First-principles data

Compound	Case	Functional	Remark	Solute-induced change in the work of separation per solute atom in the Rice-Wang model, lowest-energy site on either fracture surface (negative = embrittling) [eV]	ΔW_sep per unit area with the solute on its preferred fracture surface, at the most stable site [J/m^2]	Surface segregation energy from a substitutional site in bulk WSi₂, solute at its most stable site on either fracture surface (negative if bound) [eV]
Ti substitution for Si at the (112)[1-10] symmetric tilt GB in C11b-type WSi₂	areal solute density 1/0.82 nm⁻²	r2SCAN	not checked against measurements	0.35	0.07	-1.09